DFT-r2SCAN run on YSc2N3 (Immm) finished: electron effective mass = 0.24 m0
DFT-r2SCAN run on Co3Ni4 (I4/mmm) finished: 11 component of the elastic stiffness tensor in Voigt notation = 414 GPa, 12 component of the elastic stiffness tensor in Voigt notation = 82.4 GPa, 13 component of the elastic stiffness tensor in Voigt notation = 173 GPa, 33 component of the elastic stiffness tensor in Voigt notation = 313 GPa, 44 component of the elastic stiffness tensor in Voigt notation = 149 GPa, 66 component of the elastic stiffness tensor in Voigt notation = 46.1 GPa
DFT-r2SCAN run on ZrTi2Ni3PdAs4 (Pm) finished: ρλ product along the least favorable axis = 126 ×10⁻¹⁶ Ω m²
r2SCAN+rVV10 run on Ba2AuUS5 (Cmc2_1) finished: Fermi-level DOS projected onto Ba 5d orbitals (per eV per Ba atom) = 0.043, Fermi-level DOS projected onto Au 5d orbitals (per eV per Au atom) = 0.42, Fermi-level DOS projected onto U 6d orbitals (per eV per U atom) = 0.11, Fermi-level DOS projected onto U 5f orbitals (per eV per U atom) = 1.56, Fermi-level DOS projected onto S 3p orbitals (per eV per S atom) = 0.18
DFT-r2SCAN run on MgPd4Zn2Sn (P4/mmm) finished: Fermi-level density of states g(EF) in the presence of SOC = 0.34 per eV per atom
r2SCAN+U run on CePaMoO6 (P-31c) finished: minimum Mo–O interatomic distance = 2.12 Å, minimum Pa–O interatomic distance = 2.18 Å, minimum Ce–O interatomic distance = 2.30 Å
DFT-r2SCAN run on ScNbSi (P4/nmm) finished: Sc magnetic moment = 0.25 Bohr magnetons, Nb magnetic moment = 0.07 Bohr magnetons
DFT-r2SCAN run on YMgGa3 (I-4m2) finished: electric field gradient Vzz at Y = 4.30 ×10²¹ V/m², ηQ(Y) = 0.00, electric field gradient Vzz at Mg = -1.09 ×10²¹ V/m², ηQ(Mg) = 0.00, unsigned quadrupole coupling constant (QCC) of Mg = 5.24 MHz, highest ν_NQR(Mg) = 1.57 MHz
DFT-r2SCAN run on Li3Y2BiSe6 (C2/m) finished: hole effective mass at 5° from the a axis = 0.68 m0, m*h,b = 1.1 m0, hole effective mass mh* at 5° from the (001) normal = 1.7 m0
r2SCAN+rVV10 run on Ba4La3YTe8 (R-3m) finished: Fermi-level DOS projected onto Ba 5d orbitals (per eV per Ba atom) = 0.52, Fermi-level DOS projected onto La 5d orbitals (per eV per La atom) = 1.02, Fermi-level DOS projected onto La 4f orbitals (per eV per La atom) = 0.17, Fermi-level DOS projected onto Y 4d orbitals (per eV per Y atom) = 1.02, Fermi-level DOS projected onto Te 5s orbitals (per eV per Te atom) = 0.003, Fermi-level DOS projected onto Te 5p orbitals (per eV per Te atom) = 0.061
r2SCAN shifted to the HSE06 gap run on Zr2ON2 (P1) finished: n∞ = 2.56, optical dielectric constant = 6.55, index of refraction at 589 nm = 2.69, static electronic birefringence = 0.033, optical birefringence at 589 nm = 0.042, Abbe value = 16
r2SCAN+rVV10 run on Na3Sr2YbBiAs2 (Amm2) finished: Bi 6p-band center vs. EF (occupied states) = -2.65 eV, n(As 4s) per atom summed over filled states = 1.7, As 4s-band center vs. EF (occupied states) = -10.73 eV, n(As 4p) per atom summed over filled states = 4.6, As 4p-band center vs. EF (occupied states) = -2.64 eV
r2SCAN+U run on LaMnFeO5 (Pbam) finished: m*h,b = 0.52 m0, hole effective mass along [001] = 2.2 m0, m*h,a = 4.3 m0
DFT-HSE06 run on C6H8FeKN3O10 (P2/c) finished: largest absolute integrated magnetization in any Fe atomic sphere = 3.58 Bohr magnetons
r2SCAN+U run on Sr2MnAlO6 (Fm-3m) finished: unscreened Drude plasma energy = 2.35 eV, lowest-energy plasmon = 1.28 eV, transparency window width above the plasmon energy = 1.77 eV, solar absorptance of an opaque sample = 74 %, daylight transmittance of a 10 nm film = 96 %, mean imaginary dielectric constant ε₂ due to interband transitions at wavelengths of 800 to 2500 nm = 1.7
DFT-r2SCAN run on EuAg2InS4 (I-42m) finished: ρλ product along the least favorable axis = 120 ×10⁻¹⁶ Ω m², current spin polarisation P = -28 %
DFT-HSE06 run on MnSO4 (C2/c) finished: computed minimum direct band gap = 5.12 eV
r2SCAN+U+rVV10 run on K2AgMnBr6 (P21/c) finished: minimum Mn–Br interatomic distance = 2.59 Å, minimum Ag–Br interatomic distance = 2.70 Å, minimum K–Br interatomic distance = 3.27 Å
r2SCAN+rVV10 run on RbScPuBr6 (P-31c) finished: formation energy relative to the convex hull = 33 meV/atom, cohesive energy per atom = 3.88 eV per atom, mass per unit volume = 4.27 g cm⁻³, SOC-corrected formation energy = -1.887 eV per atom
DFT-r2SCAN run on ordered Mg0.5Zn0.5Pt (I4/mmm) finished: L* value = 81, a* value = 0.00, yellowness (b*) = 4, chroma C* = 4
r2SCAN+U+rVV10 shifted to the HSE06 gap run on CoMn2O6 (P-31m) finished: refractive index at 589 nm (E ⊥ c) = 3.05, c-axis refractive index at 589 nm = 2.38
r2SCAN+SOC run on C20H26N4NiO8 (P-1) finished: spin-splitting energy ΔE (VB) = 0.00 meV, valence-band spin-splitting coefficient α = 0.00 eV Å, conduction-band spin splitting = 0.00 meV, spin-splitting strength α in the conduction band = 0.00 eV Å
r2SCAN+rVV10 run on K3TeCl (P21/m) finished: E(VB) − E(VB−1) = 0.00 eV
r2SCAN+rVV10 run on Li4TlBr5 (P3m1) finished: minimum Li–Br interatomic distance = 2.51 Å, minimum Tl–Br interatomic distance = 3.06 Å